Relaxed structures from a DFT study of these cases:
- (diisopropylamino)silane adsorbed on a full inhibitor layer of butanethiol (bound by BuSH → C4H9S* + ½ H2; 6.1 per nm²) on bare W(110)
- the reaction SiH3(NiPr2) → SiH2(NiPr2)* + H* (SiH3(NiPr2) = (diisopropylamino)silane) at a full inhibitor layer of butanethiol (bound by BuSH → C4H9S* + ½ H2; 6.1 per nm²) on bare W(110)
- the reaction SiH3(NiPr2) → SiH3* + NiPr2* (SiH3(NiPr2) = (diisopropylamino)silane) at a full inhibitor layer of butanethiol (bound by BuSH → C4H9S* + ½ H2; 6.1 per nm²) on bare W(110)
- the reaction [C4H9S]* + SiH3(NiPr2) → NiPr2* + [C4H9S]SiH3 (SiH3(NiPr2) = (diisopropylamino)silane) at a full inhibitor layer of butanethiol (bound by BuSH → C4H9S* + ½ H2; 6.1 per nm²) on bare W(110)
- (diisopropylamino)silane adsorbed on a full inhibitor layer of butanethiol (bound by BuSH → C4H9S* + ½ H2; 6.1 per nm²), less one molecule per cell, on bare W(110)
- the reaction SiH3(NiPr2) → SiH2(NiPr2)* + H* (SiH3(NiPr2) = (diisopropylamino)silane) at a full inhibitor layer of butanethiol (bound by BuSH → C4H9S* + ½ H2; 6.1 per nm²), less one molecule per cell, on bare W(110)
- the reaction [C4H9S]* + SiH3(NiPr2) → NiPr2* + [C4H9S]SiH3 (SiH3(NiPr2) = (diisopropylamino)silane) at a full inhibitor layer of butanethiol (bound by BuSH → C4H9S* + ½ H2; 6.1 per nm²), less one molecule per cell, on bare W(110)
- the reaction SiH3(NiPr2) → SiH3* + NiPr2* (SiH3(NiPr2) = (diisopropylamino)silane) at a full inhibitor layer of butanethiol (bound by BuSH → C4H9S* + ½ H2; 6.1 per nm²), less one molecule per cell, on bare W(110)

They can include metastable forms and reference structures, such as a clean host or a free molecule. Learned potentials proposed many of the starting structures, and made any amorphous part.

A slab (C42H98NS9SiW84), relaxed in r2SCAN+rVV10 with the first 42 atoms held:
235
Lattice="12.9382 0 0 -5.9863 11.47 0 0 0 35" pbc="T T F"
W 3.862 0.273 6
W 11.586 0.819 6
W 6.373 1.365 6
W 1.159 1.912 6
W 8.883 2.458 6
W 3.669 3.004 6
W -1.545 3.55 6
W 6.179 4.096 6
W 0.965 4.643 6
W 8.69 5.189 6
W 3.476 5.735 6
W -1.738 6.281 6
W 5.986 6.827 6
W 0.772 7.374 6
W 8.497 7.92 6
W 3.283 8.466 6
W -1.931 9.012 6
W 5.793 9.558 6
W 0.579 10.104 6
W -4.635 10.651 6
W 3.09 11.197 6
W 0 0 8.235
W 7.724 0.546 8.235
W 2.51 1.092 8.235
W 10.235 1.639 8.235
W 5.021 2.185 8.235
W -0.193 2.731 8.235
W 7.531 3.277 8.235
W 2.317 3.823 8.235
W 10.042 4.37 8.235
W 4.828 4.916 8.235
W -0.386 5.462 8.235
W 7.338 6.008 8.235
W 2.124 6.554 8.235
W -3.09 7.101 8.235
W 4.635 7.647 8.235
W -0.579 8.193 8.235
W 7.145 8.739 8.235
W 1.931 9.285 8.235
W -3.283 9.832 8.235
W 4.441 10.378 8.235
W -0.772 10.924 8.235
W 3.858 0.275 10.45
W 8.878 2.466 10.449
W 3.684 2.996 10.443
W -4.624 10.651 10.447
W 11.589 0.819 10.485
W 6.383 1.354 10.453
W 1.164 1.912 10.494
W -1.545 3.557 10.499
W 6.171 4.102 10.458
W 0.972 4.639 10.492
W 8.691 5.186 10.458
W 3.472 5.74 10.504
W -1.751 6.287 10.452
W 5.988 6.83 10.477
W 0.752 7.362 10.483
W 8.489 7.921 10.455
W 3.275 8.449 10.474
W -1.925 9.011 10.453
W 5.793 9.562 10.494
W 0.577 10.097 10.465
W 3.103 11.205 10.49
W 7.713 0.551 12.619
W 2.517 1.098 12.623
W 5.019 2.167 12.637
W -0.205 2.711 12.613
W 7.524 3.265 12.63
W 10.037 4.368 12.629
W 4.852 4.898 12.627
W -3.099 7.098 12.624
W -0.593 8.205 12.635
W 7.158 8.744 12.614
W -3.279 9.822 12.634
W 4.39 10.288 12.628
W -0.789 10.925 12.643
W 2.353 3.782 12.733
W 7.338 5.995 12.658
W 2.117 6.603 12.677
W 1.886 9.288 12.665
W 10.199 1.637 12.769
W -0.433 5.483 12.773
W 4.636 7.611 12.799
W -5.963 11.436 12.759
S 11.241 0.224 14.433
S 0.676 4.117 14.437
S 9.053 3.06 14.524
S -1.568 6.881 14.524
S 6.586 7.36 14.541
S 0.794 10.635 14.486
S -4.139 11.101 14.522
S 4.249 3.432 14.558
S 3.336 6.795 14.754
H 3.717 0.548 15.737
H 6.877 1.239 15.727
H 2.485 8.89 15.694
H 6.253 3.975 15.775
H 9.082 5.114 15.793
H 8.49 8.128 15.809
H -1.425 8.922 15.803
C 7.264 0.24 15.95
H 8.357 0.277 15.944
H 10.627 4.254 15.937
H 0.065 7.967 15.949
C 2.65 0.507 15.976
H 2.262 1.53 15.977
C 5.197 4.134 16.014
C 9.541 4.139 15.985
H 4.988 5.206 16.017
C -1.028 7.92 15.992
C 3.215 8.145 16.02
C 7.414 8.16 16.01
H 4.201 8.62 16.019
H 7.096 9.205 16.005
C 11.644 0.819 16.146
H -0.209 0.934 16.135
H 11.19 1.81 16.194
C 1.05 4.69 16.167
H 2.138 4.779 16.188
H 0.623 5.692 16.213
H 0.941 2.79 17.171
H -0.56 3.697 17.201
H 7.373 6.404 17.247
H -2.638 7.265 17.25
H -3.204 10.226 17.21
H 5.645 10.405 17.189
H -0.374 11.125 17.188
C 0.722 11.135 17.236
H 4.11 11.249 17.222
H 5.083 2.419 17.309
H 3.66 3.435 17.341
H 7.981 3.402 17.259
C 4.756 3.466 17.302
C 9.072 3.509 17.282
C 0.529 3.801 17.271
C -1.543 7.317 17.284
H 5.922 7.377 17.339
C 7.017 7.441 17.284
H 1.026 10.085 17.327
C -3.633 11.235 17.264
C 5.193 11.399 17.278
H 9.465 2.489 17.364
H -1.2 6.279 17.37
H 1.829 7.29 17.436
C 2.894 7.545 17.38
H -4.716 11.092 17.365
H 3.431 6.594 17.492
H 3.967 0.606 18.415
H 6.827 1.475 18.399
H 9.063 5.321 18.447
H -1.471 9.129 18.446
H 2.776 9.426 18.431
C 7.168 0.436 18.471
C 2.882 0.49 18.499
H 8.263 0.486 18.475
H 2.479 1.509 18.516
C 5.273 4.189 18.543
H 6.366 4.261 18.497
C 9.486 4.312 18.513
H 10.574 4.449 18.504
H 4.911 5.223 18.527
C -1.098 8.101 18.515
C 7.543 8.131 18.538
H -0.004 8.184 18.511
H 8.636 8.194 18.489
C 3.269 8.455 18.543
H 4.344 8.662 18.495
H 7.191 9.169 18.55
C 11.559 0.565 18.615
H -0.293 0.703 18.644
C 0.906 4.375 18.637
H 11.135 1.575 18.654
H 1.996 4.484 18.691
H 0.505 5.392 18.722
H 0.836 2.515 19.753
H -0.676 3.417 19.776
C 0.413 3.522 19.795
C 4.85 3.515 19.842
C 9.064 3.653 19.821
H 7.479 6.399 19.848
C 7.117 7.431 19.822
C -1.556 7.464 19.821
H -3.048 10.231 19.815
C -3.451 11.248 19.8
H -0.398 11.242 19.809
C 5.123 11.248 19.838
C 0.694 11.287 19.776
H 5.235 2.493 19.903
H 9.518 2.663 19.928
H 3.76 3.455 19.917
H 7.98 3.519 19.866
H -1.157 6.451 19.922
H -2.646 7.389 19.869
H 6.027 7.395 19.903
C 2.92 7.846 19.893
H 5.567 10.249 19.856
H 1.066 10.265 19.887
H 4.037 11.123 19.853
H -4.534 11.17 19.933
H 3.411 6.876 20.024
H 1.843 7.676 19.983
H 7.017 0.392 20.641
H 2.938 0.311 20.665
H 5.214 4.062 20.716
H 9.364 4.253 20.683
H 7.502 7.944 20.707
H -1.223 8.041 20.687
H 3.227 8.49 20.721
H 11.402 0.288 20.758
H 0.687 3.956 20.758
H -1.264 4.917 21.878
H 1.137 6.025 21.924
H 2.643 5.105 22.015
H 0.468 1.491 22.321
H 2.658 2.549 22.271
C 1.96 5.743 22.583
C -1.463 4.982 22.948
H 2.502 6.65 22.862
Si 1.438 2.314 23.087
H -2.543 4.936 23.102
H -1.169 2.904 23.289
H -1.124 5.959 23.301
N 0.674 3.808 23.45
C -0.775 3.842 23.697
C 1.444 5.008 23.818
H 1.868 1.505 24.268
H 3.324 4.034 24.308
H 0.757 5.679 24.344
C 2.583 4.684 24.782
H 3.099 5.596 25.088
C -1.112 3.873 25.189
H 10.745 3.829 25.342
H -0.656 3.027 25.705
H 2.208 4.18 25.673
H -0.751 4.792 25.657

A slab (C42H98NS9SiW84), relaxed in r2SCAN+rVV10 with the first 42 atoms held:
235
Lattice="12.9382 0 0 -5.9863 11.47 0 0 0 35" pbc="T T F"
W 3.862 0.273 6
W 11.586 0.819 6
W 6.373 1.365 6
W 1.159 1.912 6
W 8.883 2.458 6
W 3.669 3.004 6
W -1.545 3.55 6
W 6.179 4.096 6
W 0.965 4.643 6
W 8.69 5.189 6
W 3.476 5.735 6
W -1.738 6.281 6
W 5.986 6.827 6
W 0.772 7.374 6
W 8.497 7.92 6
W 3.283 8.466 6
W -1.931 9.012 6
W 5.793 9.558 6
W 0.579 10.104 6
W -4.635 10.651 6
W 3.09 11.197 6
W 0 0 8.235
W 7.724 0.546 8.235
W 2.51 1.092 8.235
W 10.235 1.639 8.235
W 5.021 2.185 8.235
W -0.193 2.731 8.235
W 7.531 3.277 8.235
W 2.317 3.823 8.235
W 10.042 4.37 8.235
W 4.828 4.916 8.235
W -0.386 5.462 8.235
W 7.338 6.008 8.235
W 2.124 6.554 8.235
W -3.09 7.101 8.235
W 4.635 7.647 8.235
W -0.579 8.193 8.235
W 7.145 8.739 8.235
W 1.931 9.285 8.235
W -3.283 9.832 8.235
W 4.441 10.378 8.235
W -0.772 10.924 8.235
W 3.857 0.275 10.45
W 8.877 2.466 10.448
W 3.684 2.997 10.444
W -4.624 10.651 10.446
W 11.589 0.819 10.484
W 6.382 1.353 10.453
W 1.164 1.913 10.495
W -1.544 3.557 10.499
W 6.17 4.102 10.457
W 0.972 4.639 10.492
W 8.691 5.186 10.457
W 3.471 5.739 10.505
W -1.75 6.288 10.452
W 5.988 6.83 10.477
W 0.752 7.361 10.484
W 8.489 7.92 10.455
W 3.276 8.449 10.474
W -1.925 9.011 10.453
W 5.792 9.562 10.496
W 0.577 10.098 10.465
W 3.103 11.205 10.491
W 7.712 0.55 12.619
W 2.518 1.1 12.621
W 5.018 2.167 12.639
W -0.205 2.709 12.613
W 7.521 3.266 12.626
W 10.037 4.368 12.624
W 4.85 4.898 12.625
W -3.099 7.096 12.624
W -0.593 8.202 12.634
W 7.159 8.743 12.613
W -3.278 9.822 12.633
W 4.391 10.291 12.631
W -0.789 10.925 12.644
W 2.347 3.785 12.741
W 7.338 5.995 12.658
W 2.117 6.604 12.678
W 1.887 9.289 12.666
W 10.198 1.636 12.767
W -0.428 5.478 12.78
W 4.636 7.612 12.802
W -5.962 11.434 12.76
S 11.25 0.24 14.438
S 9.053 3.059 14.511
S 0.67 4.107 14.458
S -1.567 6.876 14.521
S 6.582 7.36 14.538
S 0.795 10.633 14.485
S -4.14 11.106 14.518
S 4.246 3.435 14.558
S 3.332 6.804 14.758
H 3.693 0.602 15.732
H 6.912 1.239 15.723
H 2.464 8.889 15.71
H 6.254 4.003 15.756
H 9.082 5.108 15.784
H 8.475 8.156 15.805
H -1.399 8.921 15.793
H 10.629 4.248 15.926
H 0.077 7.946 15.944
C 7.273 0.231 15.951
H 8.366 0.241 15.955
C 2.629 0.527 15.974
H 2.208 1.536 15.983
C 5.199 4.144 16.007
C 9.542 4.133 15.971
H 4.975 5.213 16.017
C -1.016 7.914 15.984
C 3.211 8.156 16.024
C 7.399 8.175 16.005
H 4.189 8.647 16.008
H 7.067 9.217 15.995
C 11.673 0.854 16.143
H -0.179 0.957 16.122
H 11.23 1.85 16.182
C 1.056 4.691 16.188
H 2.145 4.757 16.205
H 0.652 5.703 16.216
H 0.909 2.819 17.246
H 7.979 3.371 17.222
H 7.374 6.421 17.243
H -2.639 7.292 17.241
H -3.153 10.247 17.201
H 5.655 10.449 17.199
C 0.705 11.142 17.234
H -0.391 11.167 17.18
H 4.136 11.319 17.249
H 5.121 2.42 17.292
H 9.47 2.471 17.333
C 4.784 3.464 17.297
C 9.068 3.489 17.257
H -0.572 3.76 17.256
C 0.519 3.841 17.318
C -1.543 7.321 17.276
H 5.917 7.386 17.343
C 7.011 7.456 17.282
H 0.977 10.084 17.326
C -3.627 11.236 17.258
C 5.222 11.451 17.287
H 3.688 3.423 17.354
H -1.221 6.277 17.363
C 2.917 7.553 17.389
H -4.703 11.044 17.353
H 3.482 6.617 17.501
H 1.861 7.268 17.452
H 3.927 0.682 18.417
H 6.863 1.479 18.395
H -1.417 9.139 18.423
H 2.748 9.432 18.437
C 7.169 0.429 18.47
H 8.266 0.445 18.478
C 2.849 0.507 18.499
H 2.392 1.504 18.524
C 5.315 4.184 18.533
H 6.406 4.268 18.468
C 9.462 4.278 18.5
H 10.547 4.435 18.5
H 4.942 5.215 18.53
H 9.021 5.281 18.453
C -1.084 8.098 18.506
H 0.012 8.14 18.514
C 7.543 8.151 18.531
H 8.633 8.238 18.463
C 3.272 8.476 18.549
H 4.34 8.715 18.495
C 11.615 0.614 18.619
H -0.233 0.726 18.639
H 7.168 9.181 18.555
H 11.215 1.634 18.662
C 0.919 4.453 18.662
H 2.012 4.529 18.707
H 0.551 5.485 18.706
H 9.497 2.583 19.85
H 7.963 3.441 19.838
C 4.923 3.497 19.835
C 9.047 3.578 19.786
H 7.534 6.406 19.82
C 7.156 7.432 19.817
H -2.676 7.461 19.84
C -1.584 7.49 19.809
H -2.982 10.246 19.802
C -3.447 11.236 19.793
H -0.42 11.288 19.805
C 0.673 11.298 19.774
C 5.169 11.304 19.843
H 5.316 2.478 19.88
H 0.785 2.651 19.873
H 3.835 3.431 19.93
H -0.688 3.616 19.867
C 0.404 3.675 19.867
H -1.23 6.462 19.926
H 6.069 7.378 19.924
C 2.949 7.861 19.904
H 1.012 10.265 19.888
H 5.585 10.293 19.851
H -4.524 11.09 19.916
H 4.08 11.21 19.868
H 3.476 6.911 20.036
H 1.879 7.654 19.998
H 7.014 0.394 20.639
H 2.904 0.314 20.664
H 5.302 4.04 20.704
H 9.354 4.136 20.672
H 7.555 7.939 20.699
H -1.241 8.06 20.676
H 3.235 8.521 20.726
H 11.468 0.332 20.763
H 0.71 4.149 20.802
H 7.42 5.109 21.887
H -3.083 6.071 22.105
H -1.639 5.057 22.202
H 8.922 1.552 22.252
H 11.161 2.505 22.297
C -2.305 5.706 22.777
C 7.17 5.129 22.948
H 6.082 5.141 23.047
Si 9.91 2.295 23.074
H -1.723 6.562 23.127
H 7.327 3.022 23.188
H 7.545 6.064 23.371
N 9.208 3.806 23.485
C 7.753 3.913 23.666
C 10.024 4.939 23.95
H 10.276 1.416 24.226
H -1.113 3.833 24.46
H 9.354 5.619 24.484
C -1.836 4.5 24.938
C 7.344 3.887 25.139
H 6.257 3.902 25.24
H -1.282 5.364 25.312
H 7.724 2.988 25.629
H 7.736 4.756 25.673
H 10.662 3.973 25.786

A slab (C38H89NS8SiW84), relaxed in r2SCAN+rVV10 with the first 42 atoms held:
221
Lattice="12.9382 0 0 -5.9863 11.47 0 0 0 32.5" pbc="T T F"
W 3.862 0.273 6
W 11.586 0.819 6
W 6.373 1.365 6
W 1.159 1.912 6
W 8.883 2.458 6
W 3.669 3.004 6
W -1.545 3.55 6
W 6.179 4.096 6
W 0.965 4.643 6
W 8.69 5.189 6
W 3.476 5.735 6
W -1.738 6.281 6
W 5.986 6.827 6
W 0.772 7.374 6
W 8.497 7.92 6
W 3.283 8.466 6
W -1.931 9.012 6
W 5.793 9.558 6
W 0.579 10.104 6
W -4.635 10.651 6
W 3.09 11.197 6
W 0 0 8.235
W 7.724 0.546 8.235
W 2.51 1.092 8.235
W 10.235 1.639 8.235
W 5.021 2.185 8.235
W -0.193 2.731 8.235
W 7.531 3.277 8.235
W 2.317 3.823 8.235
W 10.042 4.37 8.235
W 4.828 4.916 8.235
W -0.386 5.462 8.235
W 7.338 6.008 8.235
W 2.124 6.554 8.235
W -3.09 7.101 8.235
W 4.635 7.647 8.235
W -0.579 8.193 8.235
W 7.145 8.739 8.235
W 1.931 9.285 8.235
W -3.283 9.832 8.235
W 4.441 10.378 8.235
W -0.772 10.924 8.235
W 3.858 0.274 10.455
W 11.583 0.814 10.482
W 6.376 1.357 10.458
W 1.168 1.913 10.488
W 8.882 2.465 10.463
W 3.683 3.003 10.459
W -1.548 3.559 10.488
W 6.171 4.102 10.46
W 0.958 4.629 10.479
W 8.693 5.186 10.455
W 3.465 5.727 10.496
W -1.745 6.293 10.459
W 5.982 6.826 10.466
W 0.771 7.361 10.496
W 8.488 7.919 10.458
W 3.278 8.459 10.454
W -1.923 9.007 10.461
W 5.799 9.566 10.484
W 0.58 10.1 10.466
W -4.628 10.653 10.463
W 3.094 11.206 10.484
W 7.711 0.554 12.615
W 2.516 1.083 12.62
W 5.016 2.171 12.646
W -0.226 2.677 12.603
W 7.514 3.269 12.643
W 10.03 4.369 12.62
W 4.825 4.927 12.648
W 7.336 5.996 12.65
W 2.163 6.618 12.616
W -3.101 7.091 12.645
W -0.568 8.197 12.647
W 7.158 8.732 12.615
W -3.283 9.814 12.644
W 4.412 10.33 12.618
W 4.633 7.626 12.689
W 1.913 9.275 12.69
W -0.782 10.917 12.65
W 10.208 1.632 12.768
W 2.337 3.807 12.77
W -0.411 5.472 12.772
W 6.958 11.444 12.769
S 0.575 3.994 14.412
S 11.179 0.143 14.488
S 9.054 3.147 14.546
S 4.122 3.466 14.528
S -1.539 6.897 14.525
S 6.385 7.276 14.492
S 0.792 10.664 14.492
S -4.106 11.127 14.546
H 6.613 1.258 15.717
H 8.292 8.066 15.724
H 3.81 0.44 15.765
H 5.87 4.53 15.805
H 8.845 5.227 15.753
H -1.398 8.935 15.813
H 4.621 8.983 15.834
H 3.145 9.885 15.806
C 7.148 0.331 15.947
H 8.22 0.54 15.928
C 7.223 8.126 15.948
H 6.925 9.177 15.923
C 2.741 0.482 15.998
H 2.431 1.53 16.002
C 9.377 4.301 15.992
C 4.802 4.406 16.006
H 10.449 4.514 15.998
H 4.324 5.389 15.986
C -1.019 7.928 16.007
H 0.074 7.953 15.987
C 0.584 3.988 16.259
C 4.872 11.072 16.253
C 4.088 9.786 16.353
H 0.287 1.869 16.475
H -1.193 2.798 16.472
H 1.639 3.993 16.542
H 0.137 4.94 16.554
H 10.337 0.447 16.711
H 5.865 10.997 16.706
C -0.16 2.802 16.838
H 4.99 2.647 17.222
H 7.824 3.487 17.228
H 7.188 6.404 17.226
H -2.668 7.293 17.223
C 6.844 7.445 17.247
H -3.274 10.187 17.217
H -0.365 10.997 17.219
C 0.719 11.16 17.245
C 4.533 3.643 17.288
C 8.908 3.649 17.277
C -1.573 7.326 17.282
H 5.753 7.398 17.331
H 2.076 8.18 17.272
H 1.168 10.166 17.336
C -3.612 11.23 17.279
H 9.353 2.649 17.361
H 3.456 3.47 17.399
H -1.249 6.281 17.369
H 3.557 7.252 17.435
H -4.705 11.183 17.37
C 3.806 9.381 17.796
C 2.997 8.092 17.856
H 4.747 9.258 18.344
H 3.263 10.185 18.306
H 4.043 0.478 18.437
H 8.153 0.733 18.444
H 6.586 1.501 18.409
C -0.136 2.85 18.363
H 6.127 4.525 18.434
H 8.834 5.465 18.434
H 8.505 8.171 18.412
H 7.101 9.209 18.449
C 2.953 0.42 18.528
C 7.077 0.523 18.469
C 5.047 4.371 18.526
C 9.265 4.461 18.518
H 10.349 4.609 18.544
C -1.141 8.081 18.536
C 7.411 8.157 18.471
H -1.487 9.119 18.473
H 2.606 1.458 18.579
H 4.604 5.373 18.566
H -0.047 8.13 18.57
H 12.495 0.737 18.747
H 11.007 1.679 18.687
H 0.906 2.856 18.706
H -0.562 3.805 18.694
H 2.725 7.844 18.883
C 12.05 1.699 19.013
H 1.755 5.401 19.478
H 5.165 2.62 19.812
C 4.732 3.625 19.816
H 7.722 3.677 19.834
C 8.807 3.805 19.815
H 7.283 6.474 19.842
H -2.754 7.377 19.815
C -1.661 7.431 19.811
C 6.963 7.518 19.78
H -3.079 10.116 19.781
H -0.339 11.103 19.843
C -3.413 11.157 19.808
C 0.734 11.303 19.779
H 9.255 2.814 19.932
H 3.652 3.517 19.949
H -1.284 6.407 19.903
H 5.873 7.528 19.865
H 1.248 10.342 19.865
H -4.497 11.149 19.949
H -0.883 1.781 20.102
H 6.999 0.442 20.642
H 7.373 8.045 20.645
H 3.019 0.157 20.687
H 5.118 4.155 20.689
H 9.089 4.403 20.685
H -1.345 7.981 20.7
H 0.481 3.902 20.755
Si 2.048 6.078 20.769
H 3.481 6.474 20.824
H 1.273 7.355 20.788
H 2.138 2.32 21.637
C 0.686 3.916 21.829
H 0.497 1.76 21.991
N 1.686 4.973 22.029
C 1.232 2.539 22.203
H -1.035 5.177 22.221
H -1.379 3.442 22.302
C -0.638 4.21 22.536
H 4.29 5.379 22.895
H 3.791 3.712 23.192
H 1.471 2.48 23.268
H 2.576 7.3 23.27
C 2.193 5.165 23.396
C 3.656 4.744 23.518
H -0.517 4.23 23.622
H 0.942 6.89 23.808
C 1.992 6.6 23.875
H 1.601 4.517 24.05
H 4.002 4.832 24.551
H 2.321 6.713 24.91

A slab (C38H89NS8SiW84), relaxed in r2SCAN+rVV10 with the first 42 atoms held:
221
Lattice="12.9382 0 0 -5.9863 11.47 0 0 0 32.5" pbc="T T F"
W 3.862 0.273 6
W 11.586 0.819 6
W 6.373 1.365 6
W 1.159 1.912 6
W 8.883 2.458 6
W 3.669 3.004 6
W -1.545 3.55 6
W 6.179 4.096 6
W 0.965 4.643 6
W 8.69 5.189 6
W 3.476 5.735 6
W -1.738 6.281 6
W 5.986 6.827 6
W 0.772 7.374 6
W 8.497 7.92 6
W 3.283 8.466 6
W -1.931 9.012 6
W 5.793 9.558 6
W 0.579 10.104 6
W -4.635 10.651 6
W 3.09 11.197 6
W 0 0 8.235
W 7.724 0.546 8.235
W 2.51 1.092 8.235
W 10.235 1.639 8.235
W 5.021 2.185 8.235
W -0.193 2.731 8.235
W 7.531 3.277 8.235
W 2.317 3.823 8.235
W 10.042 4.37 8.235
W 4.828 4.916 8.235
W -0.386 5.462 8.235
W 7.338 6.008 8.235
W 2.124 6.554 8.235
W -3.09 7.101 8.235
W 4.635 7.647 8.235
W -0.579 8.193 8.235
W 7.145 8.739 8.235
W 1.931 9.285 8.235
W -3.283 9.832 8.235
W 4.441 10.378 8.235
W -0.772 10.924 8.235
W 3.858 0.275 10.455
W 11.584 0.813 10.484
W 6.376 1.357 10.459
W 1.169 1.913 10.488
W 8.882 2.465 10.463
W 3.682 3.003 10.458
W -1.549 3.559 10.488
W 6.17 4.102 10.46
W 0.957 4.629 10.48
W 8.693 5.186 10.455
W 3.466 5.727 10.496
W -1.745 6.292 10.457
W 5.982 6.825 10.465
W 0.77 7.361 10.496
W 8.488 7.919 10.46
W 3.279 8.458 10.452
W -1.922 9.007 10.46
W 5.801 9.566 10.485
W 0.579 10.1 10.465
W -4.627 10.653 10.463
W 3.093 11.207 10.485
W 7.71 0.553 12.619
W 2.513 1.083 12.625
W 5.018 2.169 12.644
W -0.226 2.677 12.597
W 7.512 3.27 12.642
W 10.031 4.369 12.623
W 4.826 4.929 12.649
W 7.337 5.995 12.647
W 2.163 6.619 12.613
W -3.102 7.091 12.645
W -0.567 8.198 12.649
W 7.157 8.731 12.619
W -3.281 9.811 12.643
W 4.412 10.329 12.616
W -0.784 10.917 12.646
W 4.632 7.626 12.686
W 1.914 9.273 12.686
W 10.204 1.632 12.767
W 2.337 3.803 12.77
W -0.414 5.471 12.77
W 6.958 11.442 12.763
S 0.573 3.997 14.406
S 11.178 0.147 14.49
S 9.051 3.133 14.545
S 4.121 3.459 14.525
S -1.54 6.891 14.525
S 6.381 7.262 14.492
S 0.787 10.65 14.488
S -4.103 11.112 14.55
H 6.587 1.227 15.735
H 8.293 8.067 15.707
H 3.838 0.383 15.757
H 5.863 4.525 15.815
H 8.862 5.208 15.764
H -1.4 8.927 15.814
H 4.605 8.988 15.781
H 3.123 9.877 15.823
C 7.147 0.311 15.946
H 8.214 0.545 15.909
C 7.225 8.111 15.943
H 6.914 9.159 15.93
C 2.771 0.451 15.993
H 2.487 1.506 15.996
C 9.391 4.278 15.993
C 4.794 4.395 16.008
H 10.464 4.486 15.994
H 4.311 5.376 15.989
C -1.021 7.92 16.009
H 0.072 7.945 15.992
C 4.86 11.063 16.247
C 0.577 3.995 16.251
C 4.083 9.772 16.338
H 0.31 1.87 16.431
H -1.18 2.781 16.495
H 1.631 4.028 16.537
H 0.105 4.936 16.545
H 10.323 0.435 16.711
H 5.852 10.986 16.701
C -0.136 2.789 16.829
H 4.995 2.64 17.228
H 7.84 3.455 17.227
H 7.234 6.383 17.214
H 3.587 7.239 17.232
H -2.671 7.262 17.212
C 6.87 7.417 17.242
H -3.29 10.164 17.224
H -0.325 10.922 17.229
C 0.754 11.116 17.244
C 4.517 3.627 17.285
C 8.924 3.623 17.278
C -1.578 7.325 17.287
H 5.781 7.348 17.335
H 1.232 10.133 17.317
C -3.592 11.217 17.282
H 9.375 2.625 17.362
H 3.442 3.433 17.372
H -1.226 6.293 17.402
H 2.082 8.122 17.418
H -4.685 11.208 17.383
C 3.089 8.008 17.829
C 3.86 9.32 17.777
H 4.825 9.204 18.281
H 3.32 10.094 18.335
H 4.1 0.397 18.424
H 8.175 0.703 18.447
H 6.593 1.442 18.426
C -0.061 2.801 18.353
H 8.84 5.439 18.43
H 8.529 8.157 18.401
H -1.566 9.147 18.431
H 7.118 9.183 18.444
C 3.008 0.403 18.515
C 7.103 0.473 18.473
H 2.723 1.459 18.536
C 4.987 4.362 18.536
C 9.268 4.435 18.522
H 6.068 4.531 18.474
C -1.187 8.123 18.527
C 7.435 8.134 18.465
H 12.541 0.677 18.645
H 10.353 4.581 18.566
H 4.529 5.357 18.566
H -0.096 8.211 18.572
H 0.993 2.796 18.656
H -0.474 3.746 18.727
H 11.081 1.657 18.76
H 3.002 7.641 18.853
C -0.791 1.632 19
H 1.359 5.591 19.474
H 5.093 2.608 19.819
C 4.646 3.607 19.814
H 7.704 3.614 19.786
C 8.784 3.78 19.809
H 7.321 6.448 19.832
H -2.789 7.388 19.801
C -1.701 7.495 19.816
C 6.998 7.491 19.775
H -3.109 10.149 19.834
H -0.292 11.008 19.838
C -3.394 11.204 19.819
C 0.776 11.233 19.778
H 3.563 3.479 19.908
H 5.908 7.499 19.867
H 1.312 10.283 19.855
H 9.261 2.807 19.959
H -1.275 6.497 19.962
H -4.478 11.25 19.954
H -0.693 1.652 20.087
H 7.027 0.37 20.647
H 7.412 8.017 20.638
H 3.057 0.218 20.681
H 4.995 4.139 20.701
H 9.007 4.398 20.682
H -1.433 8.096 20.687
H 0.713 3.752 20.799
Si 1.764 6.222 20.758
H 3.257 6.205 20.814
H 1.375 7.658 20.771
H -1.524 4.322 21.585
C 0.597 3.971 21.865
N 0.968 5.383 22.024
H -1.127 2.673 22.097
C -0.869 3.726 22.222
H 2.567 3.189 22.335
H 1.272 1.982 22.408
C 1.527 3.023 22.624
H -0.019 7.861 22.817
H -1.207 6.587 23.103
H 2.49 7.376 23.245
H -1.074 3.989 23.263
C 0.85 5.956 23.374
C -0.26 7.003 23.449
H 1.447 3.163 23.705
H 2.965 5.777 23.831
C 2.177 6.531 23.865
H 0.583 5.136 24.046
H -0.388 7.362 24.472
H 2.086 6.897 24.89
